When MgS₂O₇ in P2₁ is calculated with PBE, the volume is 14 Å³/atom.
We ran r²SCAN on RbK3Br4 in Pm-3m and found that its density is 2.88 g/cm³, its energy above competing phases is 7 meV/atom and its cohesive energy is 3.06 eV/atom.
We ran r²SCAN+U on monoclinic double perovskite Sr₂CoIrO₆ in C2/m and found that its largest atomic moment is 2.64 μB, its magnetisation is 0.00 T and its lead of parallel spins over the best other order is -2 meV per magnetic atom.
When BaCu₈P₄ in I4/m is calculated with PBE, the energy of formation is -0.3 eV/atom.
We ran r²SCAN on IrSbS in Pca2₁ and found that its density is 10.25 g/cm³, its energy above competing phases is -108 meV/atom and its cohesive energy is 4.79 eV/atom. Measurements on IrSbS (pyrite type, P213) find a density of 10.45 g/cm³ (298 K, ordered, X-ray density).
When KCrCl3 in Pbam is calculated with r²SCAN+U, the density is 2.66 g/cm³.
We ran r²SCAN on YPtIn in Pnma (no spin) and found that its bulk modulus is 109 GPa.
When LiYBr in R-3m is calculated with r²SCAN+D4, the net moment is 0.0 μB/atom.
We ran r²SCAN with spin-orbit coupling on RuP₃ in P-1 (temperature: 900, doping: 20) and found that its conductivity mass with 10²⁰ electrons per cm³ at 900 K is 1.36 mₑ, its peak power factor with electrons at 900 K for 10 fs is 27.8 μW/(cm K²), its peak power factor with electrons at 900 K for 10 fs along the best axis is 50.9 μW/(cm K²), its conductivity mass with 10²⁰ holes per cm³ at 900 K is 2.97 mₑ, its peak power factor with holes at 900 K for 10 fs is 28.6 μW/(cm K²) and its peak power factor with holes at 900 K for 10 fs along the best axis is 42.7 μW/(cm K²).
We ran G₀W₀@r²SCAN (with r²SCAN's spin-orbit coupling added) on LuOF in R-3m and found that its computed least direct gap by G0W0 with spin-orbit coupling is 7.40 eV and its computed excess of the least direct gap over the band gap by G0W0 with spin-orbit coupling is 0.36 eV.
When Ti₂Mo₂AlC₃ MAX phase is calculated with PBE, the net moment is 0.0 μB/atom.
When ReF4 in Cmce is calculated with HSE06, the computed band gap is 3.0 eV.